Task: estimate the r2SCAN meta-GGA result for BaMnSb2 in I4/mmm (remark: doubtful: it includes the strain energy of another functional's geometry).
Answer: formation energy -0.78 eV per atom

Q: What does revTPSS give for HfZr3S8 in P-4m2 (remark: doubtful: it includes the strain energy of another functional's geometry)?
A: The formation energy is -1.36 eV per atom.

Task: estimate the SevenNet-0 (machine-learned potential) result for Na2RbBiI6 in Fm-3m, cubic.
Answer: formation energy -0.89 eV per atom

Q: What does rev-vdW-DF2 give for PbZnS2 in P3m1?
A: The formation energy is -0.60 eV per atom.

Q: What does MACE-MPA-0 (machine-learned potential) give for CrTiN2 in P4/mmm, tetragonal?
A: The formation energy is -1.08 eV per atom.

Q: What does DFT (PBE) give for La2Cu2I in P-6m2, hexagonal?
A: The formation energy is -0.63 eV per atom.

Task: estimate the DFT (PBE) result for Sc3CuS3Te2 in P-62m, hexagonal.
Answer: formation energy -1.05 eV per atom

Q: What does PET-OMAD-S (machine-learned potential) give for Sr6N2BiP in Fm-3m, cubic?
A: The formation energy is -0.90 eV per atom.

Q: What does PET-MAD-S 1.6 (machine-learned potential) give for Al3PAs2 in P3m1, trigonal?
A: The formation energy is -0.65 eV per atom.

Task: estimate the r2SCAN meta-GGA result for Zr2TaCo2Si3 in Cmc2_1, orthorhombic (remark: doubtful: it includes the strain energy of another functional's geometry).
Answer: formation energy -0.77 eV per atom

Q: What does LAK give for double perovskite Ba2ScTaO6 in Fm-3m, cubic?
A: The formation energy is -3.57 eV per atom.

Q: What does r2SCAN meta-GGA give for Zn5Se4Te in I-4m2, tetragonal (remark: doubtful: it includes the strain energy of another functional's geometry)?
A: The formation energy is -0.77 eV per atom.

Task: estimate the DFT (PBE) result for Ti2ZrN3 in P2/m, monoclinic (remark: doubtful: it includes the strain energy of another functional's geometry).
Answer: formation energy -1.67 eV per atom

Q: What does LDA+SOC give for Sn5C7Si4 in P3m1 (remark: doubtful: it includes the strain energy of another functional's geometry)?
A: The formation energy is 0.87 eV per atom.

Q: What does MACE-MPA-0 (machine-learned potential) give for In4AlP5 in R3m, rhombohedral?
A: The formation energy is -0.29 eV per atom.

Task: estimate the DFT (PBE) result for Ir4C in Pm-3m, cubic.
Answer: formation energy 0.64 eV per atom

Q: What does PBE+D3(BJ) give for ZnB2I8 in P-3m1, trigonal?
A: The formation energy is -0.24 eV per atom.

Task: estimate the PBE+U result for FeNiGe2O6 in C2/c, monoclinic.
Answer: formation energy -1.86 eV per atom

Task: estimate the DFT-LDA result for CuSnO2 in P4mm, tetragonal (remark: doubtful: it relaxed to a cell whose proportions differ from the given one's by over 8%).
Answer: formation energy -1.00 eV per atom

Q: What does DFT (PBE) give for Sc3Al2N5 in Immm, orthorhombic (remark: doubtful: it includes the strain energy of another functional's geometry)?
A: The formation energy is -1.55 eV per atom.

Q: What does MACE-MPA-0+D3(BJ) (machine-learned potential) give for BaPbTiSnO6 in I-4, tetragonal?
A: The formation energy is -2.48 eV per atom.

Task: estimate the DFT (PBEsol) result for Sc2Pd2Pb in P4/mbm, tetragonal.
Answer: formation energy -0.78 eV per atom

Task: estimate the SevenNet-0 (machine-learned potential) result for Tl2IBr in P4/mmm.
Answer: formation energy -0.88 eV per atom

Q: What does rVV10 give for cubic Laves phase HfV2 (remark: doubtful: it includes the strain energy of another functional's geometry)?
A: The formation energy is 0.04 eV per atom.